{"compound": "Sn3Te", "space_group": "P4/mmm, no. 123", "method": "PBEsol", "E_form [eV atom⁻¹]": -0.1}
{"compound": "LiScRhP", "space_group": "F-43m, no. 216", "method": "PBEsol", "stiffness matrix element C44 [GPa]": 82.71, "Voigt-Reuss-Hill Poisson ratio ν_VRH": 0.316, "speed of sound (longitudinal, polycrystalline) [km s⁻¹]": 6.107, "polycrystalline transverse sound velocity [km s⁻¹]": 3.171, "Debye temperature derived from elastic moduli [K]": 444.1}
{"compound": "Na2TiCrSe4", "space_group": "P2/m, no. 10", "method": "MACE-MPA-0 (machine-learned potential)", "K_0 [GPa]": 44}
{"compound": "TiRuGe", "space_group": "P-6m2, no. 187", "method": "TPSS", "near-Fermi-level density of states (DOS, window half-width ≈ 0.2 eV) [states/eV per atom]": 0.929, "mean Fermi speed [10⁵ m/s]": 3.504}
{"compound": "GaAlPAs", "space_group": "R3m, no. 160", "method": "PBEsol", "minimum optical phonon frequency ω_min at the Γ point (imaginary modes negative) [cm⁻¹]": 72.14}
{"compound": "InAl3O6", "space_group": "R-3", "method": "r²SCAN", "E_form [eV atom⁻¹]": -2.8}
{"compound": "Ta2Al3", "space_group": "C2/m, no. 12", "method": "MS-PBEl", "volume [Å³/atom]": 16}
{"compound": "Sc2SiGeO7", "space_group": "Cm, no. 8", "method": "r²SCAN", "remark": "without LO-TO splitting", "highest optical phonon frequency at Γ [cm⁻¹]": 1105}
{"compound": "TiNbWAl", "space_group": "P4mm, no. 99", "system": "at 2.5 GPa", "method": "r²SCAN", "near-Fermi-level density of states (DOS, window half-width ≈ 0.2 eV) [states/eV per atom]": 0.526, "mean Fermi speed [10⁵ m/s]": 2.802}
{"compound": "Ga4Al3NP6", "space_group": "R3m", "method": "PBEsol", "remark": "without LO-TO splitting", "highest optical phonon frequency at Γ [cm⁻¹]": 590}
{"compound": "EuMnCoP2", "space_group": "I-4m2, no. 119", "method": "r²SCAN", "remark": "doubtful: it relaxed to a cell whose proportions differ from the given one's by over 8%", "volume [Å³/atom]": 17}
{"compound": "Cd4SeTe3", "space_group": "P4/mmm, no. 123", "method": "PBEsol", "near-Fermi-level density of states (DOS, window half-width ≈ 0.2 eV) [states/eV per atom]": 0.419}